Simulation summary

| formula | space group | case | functional | remark | top optical phonon [cm-1] |
|---|---|---|---|---|---|
| CuBiO2 | C2/m | - | r²SCAN | without LO-TO splitting | 662 |
| Mg2BiSbO6 | R-3 | - | PBEsol | without LO-TO splitting | 637 |
| RbY2CsS4 | P-6m2 | - | PBEsol+SOC | without LO-TO splitting | 305 |
| MgCd2Se3 | Cmc21 | +2% (001) biaxial strain, out-of-plane dimension fixed | r²SCAN | without LO-TO splitting | 262 |
| BaCa4O5 | C2/m | - | PET-OMAD-S (machine-learned potential) | without LO-TO splitting | 477 |
| MgZn2Ga3 | Cmmm | - | HSE06 | without LO-TO splitting | 235 |
| K2AlO2F | P-3m1 | constrained to the K2RhO2F lattice | r²SCAN | without LO-TO splitting | 600 |
| MgBeZn2Te4 | R3m | under biaxial strain of -2.4% in the (10-10) plane | HISS | without LO-TO splitting | 503 |
| BeCuAgGeS4 | I-4 | - | PBEsol | without LO-TO splitting | 543 |
| tetragonal diplatinum silicide | - | under biaxial strain of +2.4% in the (100) plane | HSE06 | without LO-TO splitting | 324 |
| CuGeP2 | I-42d | - | r²SCAN | without LO-TO splitting | 363 |
| W2NiAl3 | R-3m | ε_[0001] = -1.5%, uniaxial | r²SCAN | without LO-TO splitting | 603 |